Bi3Se3S (space group P21/m) | HSE | calculated band gap with spin-orbit coupling 0.00 eV
Sr2BiZrO6 (space group P21/c) | r²SCAN | mean Bader charge (Sr) 1.62 e | mean Bader charge (Bi) 2.18 e | mean Bader charge (Zr) 2.62 e | mean Bader charge (O) -1.34 e